Compound & Space group & Theory & Remark & net magnetization [Bohr magnetons per atom] \\
\hline
Ni$_{15}$Ti$_{4}$O$_{24}$ & #164 & DFT (r2SCAN) & - & 0.37 \\
Hf2CuSi4 & Cmcm & DFT (r2SCAN) & - & 0.00 \\
Zr3Nb2Ge3 & P63/mcm & DFT (r2SCAN) & - & 0.00 \\
Ca$_{2}$As$_{2}$O$_{7}$ & #2 & DFT (r2SCAN) & - & 0.00 \\
KTeF$_{5}$ & #57 & DFT (r2SCAN) & - & 0.00 \\
Ba$_{3}$Er$_{2}$O$_{5}$Br$_{2}$ & #139 & DFT (r2SCAN) & 4f moments left out & 0.00 \\
Ba$_{4}$ZnSi$_{3}$ & #25 & DFT (r2SCAN) & - & 0.00 \\
Y3Fe2Ge7 & Cmmm & DFT (r2SCAN) & - & 0.00 \\
Mg$_{4}$HgCd$_{11}$Te$_{16}$ & #121 & HSEsol & - & 0.00 \\
Bi$_{10}$Mo$_{3}$O$_{24}$ & #5 & DFT (r2SCAN) & - & 0.00 \\
alpha-As$_{2}$Te$_{3}$ & - & r2SCAN+rVV10 & - & 0.00 \\
K2AuI & P21/m & r2SCAN+rVV10 & - & 0.00 \\